Computed values

Compound, System, Theory, Remark, Result
Cu at the Σ5 (001) twist grain boundary in fcc Rh, "substituting for Rh, 2.77 solute atoms per nm²", r²SCAN + Landauer transport, this method missed its lab check on pure metals' clean boundaries; may not be converged, excess specific resistance relative to the clean boundary 0.053 fΩ m²; AR 0.451 fΩ m²; mean electron reflectance 51.8 %; G/A (Landauer) 1.148 ×10¹⁵ S/m²
Si at the (11-22)[1-100] symmetric tilt grain boundary in hcp Ru, "substituting for Ru, 1.06 solute atoms per nm²", PBEsol + Landauer transport, the same calculation in r2SCAN missed its lab check on pure metals' clean boundaries; may not be converged, excess specific resistance relative to the clean boundary 0.089 fΩ m²; AR 0.483 fΩ m²; mean electron reflectance 44.7 %; G/A (Landauer) 0.9251 ×10¹⁵ S/m²
Sn on the Ni site at the Σ3 (112)[1-10] symmetric tilt grain boundary of CsCl-type NiAl, 1.24 solute atoms per nm², PBEsol + Landauer transport, the same calculation in r2SCAN missed its lab check on pure metals' clean boundaries; may not be converged, excess specific resistance relative to the clean boundary 0.058 fΩ m²; AR 0.339 fΩ m²; mean electron reflectance 26.2 %; G/A (Landauer) 0.7748 ×10¹⁵ S/m²
substitutional Al (Ni site) at the (110) twin boundary of NiSi in the MnP structure, 1.47 solute atoms per nm², r²SCAN + Landauer transport, this method missed its lab check on pure metals' clean boundaries; may not be converged, excess specific resistance relative to the clean boundary 0.030 fΩ m²; AR 1.20 fΩ m²; mean electron reflectance 42.1 %; G/A (Landauer) 0.3509 ×10¹⁵ S/m²
Ni at the Σ5 (310)[001] symmetric tilt grain boundary in bcc Mo, "substituting for Mo, 3.19 solute atoms per nm²", PBEsol + Landauer transport, the same calculation in r2SCAN missed its lab check on pure metals' clean boundaries; the solute changed the boundary's structure, excess specific resistance relative to the clean boundary 0.19 fΩ m²; AR 0.826 fΩ m²; mean electron reflectance 51.1 %; G/A (Landauer) 0.6189 ×10¹⁵ S/m²
S-doped asymmetric Σ75 (3 -4 0)/(2 -11 10) grain boundary (52.2°) in CsCl-type RuAl, "lowest arrangement found, 3.0 solute atoms per nm²", PBEsol + Landauer transport, the same calculation in r2SCAN missed its lab check on pure metals' clean boundaries; the solute changed the boundary's structure, "excess specific resistance relative to the clean boundary 0.301 fΩ m²; AR 1.58 fΩ m²; average electron reflection coefficient, incident from the (3 -4 0) grain 68.2 %; average electron reflection coefficient, incident from the (2 -11 10) grain 68.4 %; G/A (Landauer) 0.4323 ×10¹⁵ S/m²"
interstitial H at the asymmetric 52.2° grain boundary (3 -4 0)/(2 -11 10) (Σ75) in fcc Cu, "site ranked 48 of 151 from the most stable by a learned potential, 1.04 solute atoms per nm²", PBEsol + Landauer transport, the same calculation in r2SCAN missed its lab check on pure metals' clean boundaries, excess specific resistance relative to the clean boundary 0.022 fΩ m²; AR 0.217 fΩ m²; mean electron reflectance 20.2 %; G/A (Landauer) 0.9324 ×10¹⁵ S/m²
Al substituting for Si at the Σ11 (113)[1-10] symmetric tilt grain boundary in fluorite CoSi2, 2.13 solute atoms per nm², PBEsol + Landauer transport, the same calculation in r2SCAN missed its lab check on pure metals' clean boundaries; may not be converged, excess specific resistance relative to the clean boundary -0.39 fΩ m²; AR 1.48 fΩ m²; mean electron reflectance 54.6 %; G/A (Landauer) 0.3678 ×10¹⁵ S/m²
interstitial oxygen in the Σ5 (210)[001] symmetrical tilt boundary of L1_2-ordered Al3Sc, 2.68 solute atoms per nm², r²SCAN + Landauer transport, this method missed its lab check on pure metals' clean boundaries; may not be converged, excess specific resistance relative to the clean boundary 0.59 fΩ m²; AR 2.13 fΩ m²; mean electron reflectance 55.1 %; G/A (Landauer) 0.2587 ×10¹⁵ S/m²
Mo substitutionals on Si sites at the (011) TB in C54 TiSi2, "0.88 solute atoms per nm², with a the shortest axis and c the longest", r²SCAN + Landauer transport, this method missed its lab check on pure metals' clean boundaries; may not be converged, excess specific resistance relative to the clean boundary 0.263 fΩ m²; AR 1.09 fΩ m²; mean electron reflectance 40.0 %; G/A (Landauer) 0.3672 ×10¹⁵ S/m²
Al-substituted (112)[1-10] STGB (Si site) of C11b MoSi2, 4.89 solute atoms per nm², r²SCAN + Landauer transport, "this method missed its lab check on pure metals' clean boundaries; may not be converged; sensitive to the cell, as the crystal has few channels", excess specific resistance relative to the clean boundary 34.8 fΩ m²; AR 49.7 fΩ m²; mean electron reflectance 86.6 %; G/A (Landauer) 0.01743 ×10¹⁵ S/m²